Calculated properties

r2SCAN gives an O atom (bonded to 1 In and 2 Ga; 3.42 Å from the defect) at interstitial H (charge -1; as a hydroxyl; nearest metals Zn at 2.6 Å, Zn at 2.7 Å, Zn at 2.8 Å, In at 2.9 Å and In at 3.3 Å) in a-InGaZnO₄ model prepared by cooling at 270 K/ps (remark: not checked against measurements; a learned potential made the glass; metals trap two of the electrons, and in HSE06 such forms are almost never as stable as charge +1; includes a lasting rearrangement of the glass; without the cell's charged background, about 0.2 eV higher per unit of positive charge; with the core hole its sign may differ) an initial-state O 1s binding energy relative to the average for oxygen in the defect-free film of -0.27 eV and a defect-induced initial-state shift in the O 1s binding energy of the same atom of -0.07 eV.